Computed values

## O vacancy in the interface region of SiO$_2$ on Si(001), model 3, 5.7 Å into the amorphous SiO2 from interface 1, total charge 0, reaction: Si-Si + NH3 → Si-NH2 + H-Si
RPBE results
remark: one path at one site in one model; an end point may not be fully relaxed; may include a change elsewhere in the stack; more than one step, with one saddle converged; the path dips below its start; not checked against measurements
forward energy barrier: 1.67 eV

## regular O atom near the interface of Si$_4$O$_5$N$_2$ on Si(001), 0.5 Å into the amorphous Si4O5N2 from interface 2, total charge +1, reaction: H in a bond of the channel → H on the interface's O
r²SCAN results
remark: one path at one site in one model; not checked against measurements
forward energy barrier: 1.51 eV
E$_{TS}$ − E$_{FS}$: 0.94 eV
energy change of the reaction (products minus reactants): 0.57 eV

## normal Si–O bond close to the interface of HfO$_2$/SiO$_2$ on Si(110), 1.0 Å into the amorphous SiO2 from interface 1, the upper (110) face of Si against SiO2, total charge 0, reaction: among the atoms of Si-O + HF, a step that breaks O-H and F-H and forms O-H, Si-F, O-Hf and Si-F
HSE results
remark: one path at one site in one model; a more direct path may be much lower; an end point may not be fully relaxed; not checked against measurements
forward energy barrier: 0.91 eV
E$_{TS}$ − E$_{FS}$: 0.42 eV

## regular Si-Ge bond near the interface of SiO2 on Ge(001), 0.2 Å into the amorphous SiO2 from interface 2, total charge 0, reaction: Si-Ge + HF → Si-F + H-Ge
HISS results
remark: one path at one site in one model; an end point may not be fully relaxed; more than one step, with one saddle converged; the path dips below its start; not checked against measurements
forward energy barrier: 1.63 eV